Simulation summary

## anatase TiO2 with 4 In for Ti and 2 O vacancies in 8 formula units, lowest arrangement found, stress-free, space group C2/m, the ideal anatase cell's axes a ≤ b
DFT (LDA) results
remark: the same calculation in r2SCAN+rVV10 missed its lab check; the anatase cell is partly reconstructed
soft-mode frequency (E ∥ a): 139 cm-1
soft TO mode frequency for E ∥ b: 244 cm-1
soft-mode frequency (E ∥ c): 258 cm-1
a-axis soft-mode contribution normalized to the a-axis ionic dielectric constant: 0.16
relative contribution of the soft mode to the lattice dielectric constant along b: 0.19
relative weight of the soft mode in the phonon part of the permittivity (E ∥ c): 0.17

## H_i in amorphous InGaZnO4 with a low mass density of 5.24 g/cm³, site average, O bonded to 3×In + 1×Zn
DFT-r2SCAN results
remark: a learned potential made the glass; not checked against measurements
energy referenced to the average over O sites, charge +1: -0.05 eV

## SiO2 layer on Si0.5Ge0.5(001) strained to match silicon in-plane, Si dangling bond (backed by two Si and one Ge, a centre of the Pb family) near the interface, 0.9 Å into the Si0.5Ge0.5 from interface 1, total charge +1, reaction: Si-H + H on an anion → bare Si + H2
DFT-HSE06 results
remark: one path at one site in one model; the reactants have a lower arrangement; this method missed its lab check
initial state (IS) energy with the zero set at the noninteracting neutral dangling bond, gas-phase H2 and Si0.5Ge0.5 valence-band-edge hole: 0.00 eV

## (10-10)-plane 180° domain wall of wz-Ga0.667Y0.333N, IDB*-type inversion domain wall (zigzag), one random occupation of a 216-site cell
LDA on r2SCAN+rVV10 geometries results
remark: not checked against measurements
domain wall energy per unit area: 169 mJ/m²
mean domain-wall motion barrier (rigid planar wall, one step): 312 mJ/m²